crystal  symmetry  case  method  result  observed
AuGeYZn₂  I4mm  -  PET-OMat-S (machine-learned potential)  bulk modulus K 85 GPa  -
2H-YCuO2  P63/mmc  -1% biaxial strain in the (0001) plane  QSGW  theoretical band gap 5.22 eV  unstrained YCuO2 (phase not stated): optical gap 3.5 eV